## Ra3Si6O9N4 (space group P3)
r2SCAN results
m_n* parallel to the (001) plane: 0.40 m_0
effective electron mass in the c direction: 0.36 m_0

## CsLuNiO3 (space group Cmcm)
r2SCAN+U results
a-axis electron effective mass: 3.0 m_0
effective electron mass in the b direction: 9.0 m_0
effective electron mass in the c direction: 20 m_0